According to r2SCAN+SOC, B2 RuAl [Pm-3m] (+1.5% biaxial strain in the (110) plane) has a N(E) within ~0.2 eV of E_F of 0.768 states/eV per atom and an average Fermi velocity of 5.617 10⁵ m/s.

According to DFT-LDA, Al₂InN₄Sc [No. 12] (+1.6% biaxial strain parallel to (100), zero out-of-plane strain) has a calculated lowest direct band-gap energy E_dir of 2.060 eV.

At the WC level, TaRh2Al [I4/mmm] shows a calculated energy gap of 0.00 eV.

At the HSE06 hybrid DFT level, cubic perovskite FeO₃Sr [No. 221] (+3% strain applied along the [001] axis) shows a N(E) within ~0.2 eV of E_F of 0.080 states/eV per atom, a spin polarization around the Fermi energy of 100 %, a largest atomic spin magnetic moment of 3.639 μB, an elastic strain energy of 6.353 meV/atom and a uniaxial stress (+ tensile, − compressive) of 5.723 GPa. In the lab, unstrained FeO3Sr (cubic perovskite, Pm-3m) shows an ordered moment of 2.7 μB (for Fe, 77 K, stoichiometric, helical order).

At the SevenNet-0 (machine-learned potential) level, Ti3Cu2 [I4/mmm] shows an elastic modulus C11 of 141.7 GPa, an elastic modulus C12 of 145.8 GPa, an elastic modulus C13 of 137.2 GPa, an elastic modulus C33 of 202.4 GPa and an elastic modulus C44 of 63.95 GPa.

According to DFT (PBEsol), Ba2CuO3 [Immm] (+1% uniaxial strain along [001], other dimensions held) has a min. optical phonon freq. at Γ (imag. as negative) of 87.68 cm-1.

According to DFT (PBEsol), CaSb₈Sr₃ [No. 8] has a mean bond length at the Sr site for 10-fold coordination of 3.438 Å and a mean bond length at the Ca site for 10-fold coordination of 3.393 Å.

According to MS2, SnGeSi4 [I-4m2] (-1.5% biaxial strain in the (001) plane) has a cell volume per atom of 22.0 Å³ per atom.

At the DFT (PBEsol) level, HfZrMo4 [F-43m] shows an electron-phonon resistivity at 300 K of 12.5 μΩ·cm.

According to GAM, WAlSe4 [C2/m] has a formation energy of 0.09 eV per atom.

According to DFT (PBEsol), HfZrPtSe6 [P3m1] (remark: doubtful: it includes the strain energy of another functional's geometry) has a formation energy of -1.01 eV per atom.

According to r2SCAN meta-GGA, CsCl-type AlCo (under biaxial strain of +1% in the (111) plane) has a unit-cell parameter a of 2.838 Å, a density of 6.241 g/cm3, a mean nearest-neighbour (NN) spacing of 2.435 Å, a shortest Co nearest-neighbour distance of 2.435 Å, a largest Co–ligand distance in the first coordination shell of 2.466 Å and a strain along the (111) plane normal of -0.419 %. When unstrained AlCo (β, cP2, Pm-3m) is measured, a = 2.87 Å. When unstrained AlCo (Pm-3m) is measured, the density is 6.04 g/cm³.